Computed values

formula; symmetry; case; functional; ΔE vs. the undeformed cell [meV per atom]; average in-plane normal stress (+ tensile, − compressive) [GPa]
In₃P₂Sb; P3m1, trigonal; -1% biaxial strain in the (0001) plane; LDA; 2.159; -1.268